r²SCAN predicts that Ca3LaIn4 (No. 123) has a plasma energy of 4.40 eV, an RMS Fermi velocity of 6.82 ×10⁵ m/s, a bulk resistivity × electron mean free path of 18.2 ×10⁻¹⁶ Ω m², a minimum unscreened plasma frequency of 3.95 eV, a largest principal plasma frequency of 4.61 eV and a resistivity scaling figure of merit ρλ for the best axis of 16.8 ×10⁻¹⁶ Ω m². r²SCAN gives La3Pd5 (No. 189) a plasma energy of 2.49 eV, an RMS Fermi velocity of 3.71 ×10⁵ m/s, a bulk resistivity × electron mean free path of 31.6 ×10⁻¹⁶ Ω m², a minimum unscreened plasma frequency of 2.42 eV, a largest principal plasma frequency of 2.62 eV and a resistivity scaling figure of merit ρλ for the best axis of 28.7 ×10⁻¹⁶ Ω m². r²SCAN gives YNi4Sn (No. 65) a plasma energy of 4.33 eV, an RMS Fermi velocity of 3.66 ×10⁵ m/s, a bulk resistivity × electron mean free path of 10.7 ×10⁻¹⁶ Ω m², a minimum unscreened plasma frequency of 3.93 eV, a largest principal plasma frequency of 4.91 eV and a resistivity scaling figure of merit ρλ for the best axis of 9.26 ×10⁻¹⁶ Ω m². r²SCAN+rVV10 gives RbAg2AsCl8 (No. 2) a plasma energy of 0.56 eV, an RMS Fermi velocity of 1.70 ×10⁵ m/s, a bulk resistivity × electron mean free path of 301 ×10⁻¹⁶ Ω m², a minimum unscreened plasma frequency of 0.12 eV, a largest principal plasma frequency of 0.91 eV and a resistivity scaling figure of merit ρλ for the best axis of 121 ×10⁻¹⁶ Ω m². r²SCAN gives Ni4CuSi (No. 12) a plasma energy of 5.00 eV, an RMS Fermi velocity of 4.12 ×10⁵ m/s, a bulk resistivity × electron mean free path of 8.47 ×10⁻¹⁶ Ω m², a minimum unscreened plasma frequency of 4.66 eV, a largest principal plasma frequency of 5.30 eV and a resistivity scaling figure of merit ρλ for the best axis of 7.32 ×10⁻¹⁶ Ω m². r²SCAN gives Y4MgGa12 (No. 229) a plasma energy of 4.17 eV, an RMS Fermi velocity of 5.53 ×10⁵ m/s and a bulk resistivity × electron mean free path of 17.9 ×10⁻¹⁶ Ω m². r²SCAN+rVV10 gives CaPdSb2 (No. 63) a plasma energy of 4.72 eV, an RMS Fermi velocity of 7.75 ×10⁵ m/s, a bulk resistivity × electron mean free path of 18.2 ×10⁻¹⁶ Ω m², a minimum unscreened plasma frequency of 2.59 eV, a largest principal plasma frequency of 6.40 eV and a resistivity scaling figure of merit ρλ for the best axis of 11.0 ×10⁻¹⁶ Ω m². r²SCAN gives CuGa3 (No. 71) a plasma energy of 7.31 eV, an RMS Fermi velocity of 10.5 ×10⁵ m/s, a bulk resistivity × electron mean free path of 10.1 ×10⁻¹⁶ Ω m², a minimum unscreened plasma frequency of 6.53 eV, a largest principal plasma frequency of 7.97 eV and a resistivity scaling figure of merit ρλ for the best axis of 8.92 ×10⁻¹⁶ Ω m². r²SCAN gives Ta3IrN (No. 63) a plasma energy of 3.77 eV, an RMS Fermi velocity of 3.66 ×10⁵ m/s, a bulk resistivity × electron mean free path of 13.6 ×10⁻¹⁶ Ω m², a minimum unscreened plasma frequency of 3.30 eV, a largest principal plasma frequency of 4.05 eV and a resistivity scaling figure of merit ρλ for the best axis of 11.8 ×10⁻¹⁶ Ω m². r²SCAN predicts that Ca2RhIr3As4 (P-4m2) has a plasma energy of 3.62 eV, an RMS Fermi velocity of 4.65 ×10⁵ m/s, a bulk resistivity × electron mean free path of 19.2 ×10⁻¹⁶ Ω m², a minimum unscreened plasma frequency of 1.53 eV, a largest principal plasma frequency of 4.30 eV and a resistivity scaling figure of merit ρλ for the best axis of 13.7 ×10⁻¹⁶ Ω m². r²SCAN gives Zr2Zn2Ga (Cmmm) a plasma energy of 3.30 eV, an RMS Fermi velocity of 4.12 ×10⁵ m/s, a bulk resistivity × electron mean free path of 19.5 ×10⁻¹⁶ Ω m², a minimum unscreened plasma frequency of 2.98 eV, a largest principal plasma frequency of 3.71 eV and a resistivity scaling figure of merit ρλ for the best axis of 15.6 ×10⁻¹⁶ Ω m². r²SCAN gives MnTi4S8 (No. 12) a plasma energy of 1.76 eV, an RMS Fermi velocity of 2.81 ×10⁵ m/s, a bulk resistivity × electron mean free path of 48.2 ×10⁻¹⁶ Ω m², a minimum unscreened plasma frequency of 0.93 eV, a largest principal plasma frequency of 2.61 eV and a resistivity scaling figure of merit ρλ for the best axis of 23.8 ×10⁻¹⁶ Ω m². r²SCAN gives Sr2CuAl7 (No. 115) a plasma energy of 4.14 eV, an RMS Fermi velocity of 7.44 ×10⁵ m/s, a bulk resistivity × electron mean free path of 22.6 ×10⁻¹⁶ Ω m², a minimum unscreened plasma frequency of 1.93 eV, a largest principal plasma frequency of 4.88 eV and a resistivity scaling figure of merit ρλ for the best axis of 16.8 ×10⁻¹⁶ Ω m². r²SCAN predicts that CaNiPdAs2 (No. 119) has a plasma energy of 4.61 eV, an RMS Fermi velocity of 6.00 ×10⁵ m/s, a bulk resistivity × electron mean free path of 14.1 ×10⁻¹⁶ Ω m², a minimum unscreened plasma frequency of 4.17 eV, a largest principal plasma frequency of 5.37 eV and a resistivity scaling figure of merit ρλ for the best axis of 11.0 ×10⁻¹⁶ Ω m². r²SCAN gives Ru2RhAl3 (Cmmm) a plasma energy of 6.26 eV, an RMS Fermi velocity of 5.62 ×10⁵ m/s, a bulk resistivity × electron mean free path of 8.56 ×10⁻¹⁶ Ω m², a minimum unscreened plasma frequency of 5.66 eV, a largest principal plasma frequency of 6.70 eV and a resistivity scaling figure of merit ρλ for the best axis of 7.00 ×10⁻¹⁶ Ω m². r²SCAN+rVV10 gives EuSn2P2 (No. 166) a plasma energy of 1.27 eV, an RMS Fermi velocity of 3.69 ×10⁵ m/s, a bulk resistivity × electron mean free path of 123 ×10⁻¹⁶ Ω m², a minimum unscreened plasma frequency of 0.67 eV, a largest principal plasma frequency of 1.48 eV and a resistivity scaling figure of merit ρλ for the best axis of 92.9 ×10⁻¹⁶ Ω m².